Simulation summary

| Crystal | System | Functional | Remark | Result |
|---|---|---|---|---|
| isolated neutral He–Ne atom pair | lowest electronic state found, relative to the separated-atom limit | scalar-relativistic Hartree-Fock | the same calculation in r2SCAN missed its lab check on noble gases' repulsion below 80 eV | interaction energy at a separation of 2 Å 0.146 eV; interaction energy at a separation of 2.2 Å 0.060 eV; interaction energy at a separation of 2.4 Å 0.024 eV |
| an isolated pair of neutral N and O atoms | lowest electronic state found, relative to the separate atoms | scalar-relativistic r²SCAN | not checked against measurements | interaction energy at a separation of 0.6 Å 68.46 eV; interaction energy at a separation of 0.7 Å 29.29 eV; interaction energy at a separation of 0.8 Å 9.481 eV; interaction energy at a separation of 0.9 Å -0.490 eV; interaction energy at a separation of 1 Å -4.960 eV |
| isolated neutral Ge–Ir atom pair | lowest electronic state found, relative to the separated-atom limit | scalar-relativistic Hartree-Fock | not checked against measurements | interaction energy at a separation of 0.35 Å 8490.6 eV; interaction energy at a separation of 0.4 Å 5793.5 eV; interaction energy at a separation of 0.45 Å 4085.7 eV; interaction energy at a separation of 0.5 Å 2934.2 eV; interaction energy at a separation of 0.6 Å 1533.2 eV; interaction energy at a separation of 0.7 Å 846.2 eV |
| isolated neutral Fe–Te atom pair | lowest electronic state found, relative to the separated-atom limit | scalar-relativistic PBE0 | not checked against measurements | interaction energy at a separation of 1.3 Å 42.85 eV; interaction energy at a separation of 1.4 Å 27.53 eV; interaction energy at a separation of 1.5 Å 16.93 eV; interaction energy at a separation of 1.6 Å 9.777 eV; interaction energy at a separation of 1.8 Å 2.007 eV; interaction energy at a separation of 2 Å -1.170 eV |
| an isolated pair of neutral Ne and Se atoms | lowest electronic state found, relative to the separate atoms | scalar-relativistic Hartree-Fock | not checked against measurements | interaction energy at a separation of 1 Å 52.75 eV; interaction energy at a separation of 1.1 Å 32.98 eV; interaction energy at a separation of 1.2 Å 21.27 eV; interaction energy at a separation of 1.3 Å 14.19 eV; interaction energy at a separation of 1.4 Å 9.832 eV; interaction energy at a separation of 1.5 Å 7.100 eV |
| isolated neutral N–La atom pair | lowest electronic state found, relative to the separated-atom limit | scalar-relativistic MP2 | not checked against measurements | interaction energy at a separation of 0.2 Å 7228.0 eV; interaction energy at a separation of 0.25 Å 4444.3 eV; interaction energy at a separation of 0.3 Å 2929.2 eV; interaction energy at a separation of 0.35 Å 2038.6 eV; interaction energy at a separation of 0.4 Å 1460.3 eV; interaction energy at a separation of 0.45 Å 1059.5 eV |
| an isolated pair of neutral Be and Ne atoms | lowest electronic state found, relative to the separate atoms | scalar-relativistic PBE0 | not checked against measurements | interaction energy at a separation of 0.25 Å 638.7 eV; interaction energy at a separation of 0.3 Å 439.9 eV; interaction energy at a separation of 0.35 Å 322.4 eV; interaction energy at a separation of 0.4 Å 247.5 eV; interaction energy at a separation of 0.45 Å 190.9 eV; interaction energy at a separation of 0.5 Å 144.6 eV |
| an isolated pair of neutral Cd and Cs atoms | lowest electronic state found, relative to the separate atoms | scalar-relativistic CCSD(T) | not checked against measurements | interaction energy at a separation of 1.6 Å 29.74 eV; interaction energy at a separation of 1.8 Å 15.65 eV; interaction energy at a separation of 2 Å 8.706 eV; interaction energy at a separation of 2.2 Å 5.094 eV; interaction energy at a separation of 2.4 Å 3.105 eV; interaction energy at a separation of 2.6 Å 1.965 eV |